| Formula | Symmetry | Case | Theory | Vibrational energy ħω of C in the fixed host (lower of two modes across the path) [meV] | Vibrational energy ħω of C in the fixed host (higher of two modes across the path) [meV] |
|---|---|---|---|---|---|
| MoP (molybdenum monophosphide) | No. 187 | diffusion of interstitial C, C adjacent to 2 P and 2 Mo at the highest saddle for diffusion parallel to the (001) plane | r2SCAN | 74 | 117 |